First-principles data

formula & system & functional & remark & spin moment change Δm$_s$ of the FM slab on coating [μB per molecule] \\
\hline
bare Co(0001) & ordered monolayer of the sulfonic acid C12H26O3S (R-SO3H → RSO3* + ½ H2, R = dodecyl), 4.76 molecules per nm², 1 per cell & r2SCAN+rVV10 on rev-vdW-DF2 geometries & not checked against measurements; uncertain by about 0.2 μB & 0.3 \\